Computed values

InB2N2P (Cm) by PET-OMAD-S (machine-learned potential) => formation energy -0.18 eV/atom
cubic Au1 Bi2 (Fm-3m) by r2SCAN => theoretical band gap 0.00 eV
orthorhombic Ge2 Nb1 Si2 W1 (Amm2), at the lattice parameters of VWGe2Si2 by r2SCAN => theoretical band gap 0.00 eV
tetragonal ordered Zr0.5Ti0.5PdSn (P-4m2) by PBEsol => elastic constant C13 100.5 GPa, elastic constant C33 195.7 GPa, elastic constant C44 63.07 GPa, Poisson's ratio (Hill average) 0.312, longitudinal speed of sound in a polycrystal 5.066 km/s, transverse speed of sound in a polycrystal 2.651 km/s
rhombohedral Na1 Nd1 S2 (R-3m), (0001) biaxial strain, ε = +1% by PBE => net magnetic moment 0.75 μB/atom
monoclinic ordered PbS0.375Se0.625 (Pm) by r2SCAN (remark: doubtful: the cells may differ in a second way, such as a distortion that only some of them made, so their differences needn't come from the stated change) => theoretical smallest direct gap 0.671 eV
trigonal Mg1 Mn1 Te2 (P3m1) by PET-OMat-S (machine-learned potential) => elastic constant C44 9.99 GPa
SnGe7Se5Te3 (Pm) by LDA => hole mass (harmonic mean over directions) 0.307 m_e
β-SbO2 (C2/c), [001] axis strained uniaxially by +1.6% by GLLB-SC => mean electron effective mass 0.85 m_e
Sb2 Te3, 2D sheet, isotropic in-plane strain of -0.5% by LDA => theoretical smallest direct gap 0.929 eV
rhombohedral Mg1 S1 Sn1 Te1 (R3m), under biaxial strain of -1.5% in the (0001) plane, other dimensions fixed by HSE06@PBE => theoretical smallest direct gap 1.351 eV
orthorhombic C7 Si5 (Amm2) by r2SCAN (remark: doubtful: it includes the strain energy of another functional's geometry) => formation energy 0.65 eV/atom